## Si(111), with one H on each top Si atom, after adsorbing 0.9 HCl per nm², 1.15 nm² cell
r2SCAN+rVV10 results
remark: a rebuilt layer, which a real surface needn't reach
number of broken back bonds in the cell: 1

## β-Ga₂O₃(010) prehydroxylated to 5.8 terminal and 5.8 bridging OH per nm² and then modified by exchanging 5.8 OH per nm² for Br, 1.37 nm² cell
r2SCAN+rVV10 results
number of broken back bonds in the cell: 0.0

## initially bare bixbyite In2O3(111), after adsorbing 10.1 H per nm², 1.78 nm² cell
r2SCAN+rVV10 results
remark: a rebuilt layer, which a real surface needn't reach; electrons probably enter the slab's conduction band, so it's sensitive to the cell and method
number of broken back bonds in the cell: 23

## initially bare amorphous Al₂O₃ surface at an adsorbed HCl coverage of 5.4 nm⁻², 1.11 nm² cell
r2SCAN+rVV10 results
remark: a rebuilt layer, which a real surface needn't reach; one patch of a glass that a learned potential made
number of broken back bonds in the cell: 5

## clean Al(111) surface after uptake of 1.2 O atoms/nm², 0.83 nm² cell
r2SCAN+rVV10 results
number of broken back bonds in the cell: 0.0

## initially clean Ge(100)-p(2×2) with buckled dimers after adsorption of 1.6 H atoms per nm², 1.28 nm² cell
r2SCAN+rVV10 results
number of broken back bonds in the cell: 0.0

## bare TiN(100) following oxygen adsorption, 8.4 × 10¹⁴ cm⁻² O added, 0.71 nm² cell
r2SCAN+rVV10 results
remark: a rebuilt layer, which a real surface needn't reach; the slab may be too thin
number of broken back bonds in the cell: 13

## clean Ir(111) surface after uptake of 7.9 Cl atoms/nm², 0.76 nm² cell
r2SCAN+rVV10 results
number of broken back bonds in the cell: 0.0

## initially bare anatase TiO2(101), after replacing 5.2 O per nm² by S, 1.16 nm² cell
r2SCAN+rVV10 results
number of broken back bonds in the cell: 0.0

## bare InP(110) following hydrogen adsorption, 10.9 × 10¹⁴ cm⁻² H added, 1.47 nm² cell
r2SCAN+rVV10 results
remark: a rebuilt layer, which a real surface needn't reach
number of broken back bonds in the cell: 2

## initially bare α-quartz SiO2(0001), closed by siloxane bridges, after adsorbing 2.8 HBr per nm², 1.44 nm² cell
r2SCAN+rVV10 results
remark: a rebuilt layer, which a real surface needn't reach
number of broken back bonds in the cell: 4

## clean Cu(111) surface after uptake of 13.7 Br atoms/nm², 0.66 nm² cell
r2SCAN+rVV10 results
remark: a rebuilt layer, which a real surface needn't reach
number of broken back bonds in the cell: 23